First-principles data

gadolinium zirconium oxide (Gd2ZrO5) (No. 63) was studied in rigid-ion Morse (force field), where its lowest zone-center optical phonon frequency (negative if imaginary) equals 63.16 1/cm.

vanadium platinum nitride (V3PtN) (No. 12) was studied in PBEsol, where its lowest zone-center optical phonon frequency (negative if imaginary) equals 102.3 1/cm.